Simulation summary

According to DFT-r2SCAN, Zn3Cu2Gd (P6/mmm) has a resistivity times mean free path along worst axis of 13.6 ×10⁻¹⁶ Ω m². According to DFT-r2SCAN, Mg2K3RbGe2 (Pm) has a distance to the next valence band of 0.26 eV. According to DFT-r2SCAN, AlRh5Mn2B2 (P4/mbm) has a nearest neighbours (Rh–B) of 2.13 Å, a nearest neighbours (Rh–Al) of 2.54 Å and a nearest neighbours (Mn–B) of 2.57 Å. At the r²SCAN+U level, Rh3NiNa3O8 (R-3m) shows a magnetic moment of 0.00 μB per atom. At the DFT-r2SCAN level, Ir5WZr6 (Immm) shows a states at Fermi level with spin-orbit coupling of 0.82 per eV per atom and a cohesive energy with spin-orbit coupling of 6.82 eV/atom. According to r²SCAN+rVV10, In2BiS4 (P4/nnc) has a bulk modulus of 23 GPa. According to DFT-r2SCAN, Ca2[B3O3(OH)6](OH)·3H2O (P-1) has a hole mass (at 2° from [111]) of 9.1 m_e and a hole mass (at 4° from [1−10]) of 20 m_e. At the r²SCAN+rVV10 level, Mg2In2Bi3 (P-1) shows a nearest neighbours (Mg–Bi) of 2.96 Å and a nearest neighbours (In–In) of 2.98 Å. At the r²SCAN+rVV10 level, RbTl2U3S8 (R3m) shows a volume of 31.5 Å³ per atom. According to DFT-r2SCAN, Ba2AuGa3Ge4 (P-4m2) has a unscreened plasma energy of free electrons of 4.70 eV, a least unscreened plasma energy over polarisations of 1.54 eV, a lowest plasmon of 12.26 eV, a sunlight absorbed by an opaque piece of 40 %, a daylight through a 10 nm film of 20 % and a width of hyperbolic range of 0.35 eV. According to DFT-r2SCAN, ZrHfCTe (P-3m1) has a permittivity at 633 nm (ε1) of -0.03 and a permittivity at 633 nm (ε2) of 14. According to r²SCAN+rVV10, B2F4 (P21/c) has an electrons per atom (filled shells, B 2p) of 1.2, a band centre from the valence band top (filled shells, B 2p) of -4.07 eV, an electrons per atom (filled shells, F 2p) of 5.5 and a band centre from the valence band top (filled shells, F 2p) of -3.99 eV.